First-principles data

rhombohedral Ta6Zn7(10-11) surface [R-3m], 12.8 Å thick film by HISS → density of states within about 0.2 eV of the Fermi level 0.448 states/eV per atom
triclinic La8FeGa2 [P-1], barium dopant on a lanthanum site (next to 4 Ga and 10 La), 1/24 substitution by DFT (r2SCAN) → lattice constant a 5.463 Å, lattice constant b 6.799 Å, lattice constant c 9.698 Å, mean distance from the doped site to its 14 nearest neighbours 3.741 Å, change in volume per atom 1.222 %